Within r²SCAN+rVV10, In2Cs3Br9 (space group P63/mmc) is found to have a B/G of 1.90, a longitudinal sound velocity vL of 2.38 km s⁻¹, a transverse sound velocity of 1.32 km s⁻¹, an average sound velocity of 1.48 km s⁻¹, a TD of 135 K and a minimum phonon thermal conductivity of 0.26 W m-1 K-1.

AgLiCs2F4 (space group I-4) was studied in DFT-r2SCAN, where its E_f equals -2.46 eV per atom.

Within r²SCAN+rVV10 shifted to the HSE06 gap, C16H20CoMo6N6O22 (space group P-1) is found to have a direct absorption onset at α = 1 μm⁻¹ of 3.14 eV, a computed absorption threshold measured from the band-gap energy of 0.16 eV, a direct absorption onset at α = 10 μm⁻¹ of 4.83 eV, an α_direct at λ = 589 nm of 0.00 per μm and a photovoltaic efficiency limit of a 0.5 μm film from direct optical transitions of 3.0 %.

Mn2CrV8 (space group C2/m) was studied in DFT-r2SCAN, where its average volume per atom equals 12.9 Å3/atom.

Al3Au2CuHf3 (space group P-62m) was studied in DFT-r2SCAN, where its mean Bader basin volume V_Bader of Hf equals 14.5 Å³, its mean Bader basin volume V_Bader of Cu equals 24.0 Å³, its mean Bader basin volume V_Bader of Au equals 29.7 Å³ and its mean Bader basin volume V_Bader of Al equals 10.2 Å³.

Within DFT-r2SCAN, the 57Fe Mössbauer resonance in Ag2FeLa6 (space group P21/c) is found to have a Fe isomer shift relative to α-Fe of -0.70 mm/s, a Fe quadrupole splitting of 0.32 mm/s, a principal component of the electric field gradient at the iron site of 1.90 ×10²¹ V/m² and an EFG asymmetry parameter η at the Fe site of 0.25.

Within r²SCAN+rVV10, cesium tetrabromozincate (Cs2ZnBr4) (space group P21/m) is found to have a me* at 24° from the (100) plane normal of 0.44 mₑ and a conduction-band effective mass normal to that direction of 0.38 mₑ.

Ca6Si5N2 (space group Pmmn) was studied in DFT-r2SCAN, where its mean Bader basin volume V_Bader of Ca equals 14.4 Å³, its mean Bader basin volume V_Bader of Si equals 29.4 Å³ and its mean Bader basin volume V_Bader of N equals 20.0 Å³.